{"compound": "orthorhombic PtPd₂Al", "space_group": "Fmmm", "method": "DFT-LDA", "density of states within about 0.4 eV of the Fermi level [states/eV per atom]": 0.556}